First-principles data

VASP (PBEsol) predicts that AlSb–GaSb alloy (4% GaSb) doped with Zn to 10^19.5 cm⁻³, grown at 450 °C, anion share 0.5 and a hydrogen partial pressure of 10^−3 bar, with a post-growth anneal at 350 °C has a log10 of the p-type carrier density in 1/cm³ of 19.50, an acceptor energy level of 0.0295 eV, a base-10 logarithm of the compensating charge per cubic centimeter of 12.78 and a supersaturation of the dopant of -0.158 eV.